1. C₁₀H₈CuN₂O₆V₂ [P1̄, #2]: r2SCAN+rVV10 EFG Vzz (Cu) 13.8 ×10²¹ V/m², EFG asymmetry (Cu) 0.79, size of the Cu NMR quadrupolar coupling CQ 73.3 MHz, highest nuclear quadrupole resonance frequency of copper 40.2 MHz
2. BaAg2S2 [P-3m1]: r2SCAN EFG Vzz (S) -0.018 ×10²¹ V/m², EFG asymmetry (S) 0.00, size of the S NMR quadrupolar coupling CQ 0.030 MHz, highest nuclear quadrupole resonance frequency of sulfur 0.015 MHz
3. C₂₈H₁₈N₄O₂ [P1̄, #2]: r2SCAN+rVV10 EFG Vzz (O) 17.2 ×10²¹ V/m², EFG asymmetry (O) 0.71, size of the O NMR quadrupolar coupling CQ 10.7 MHz, highest nuclear quadrupole resonance frequency of oxygen 2.96 MHz
4. Y₂ZnTe [R3̄m, #166]: r2SCAN+rVV10 EFG Vzz (Y) 0.12 ×10²¹ V/m², EFG asymmetry (Y) 0.00, EFG Vzz (Zn) -7.19 ×10²¹ V/m², EFG asymmetry (Zn) 0.00, size of the Zn NMR quadrupolar coupling CQ 21.2 MHz, highest nuclear quadrupole resonance frequency of zinc 6.36 MHz
5. C9H5NO3 [Pbcn]: r2SCAN+rVV10 EFG Vzz (N) -1.83 ×10²¹ V/m², EFG asymmetry (N) 0.43, size of the N NMR quadrupolar coupling CQ 0.903 MHz, highest nuclear quadrupole resonance frequency of nitrogen 0.774 MHz
6. KHg2(SO3)Cl3 [Cmc21]: r2SCAN+rVV10 EFG Vzz (K) -2.20 ×10²¹ V/m², EFG asymmetry (K) 0.40, size of the K NMR quadrupolar coupling CQ 3.21 MHz, highest nuclear quadrupole resonance frequency of potassium 1.64 MHz, EFG Vzz (S) -2.06 ×10²¹ V/m², EFG asymmetry (S) 0.72
7. La2MgPd3As4 [P-4m2]: r2SCAN EFG Vzz (La) 2.62 ×10²¹ V/m², EFG asymmetry (La) 0.26, size of the La NMR quadrupolar coupling CQ 13.0 MHz, highest nuclear quadrupole resonance frequency of lanthanum 2.77 MHz, EFG Vzz (Mg) -0.06 ×10²¹ V/m², EFG asymmetry (Mg) 0.00
8. Ca₂Pd₃Ag [P6₃/mmc, #194]: r2SCAN EFG Vzz (Ca) -0.47 ×10²¹ V/m², EFG asymmetry (Ca) 0.00, size of the Ca NMR quadrupolar coupling CQ 0.463 MHz, highest nuclear quadrupole resonance frequency of calcium 0.099 MHz, EFG Vzz (Pd) -10.4 ×10²¹ V/m², EFG asymmetry (Pd) 0.12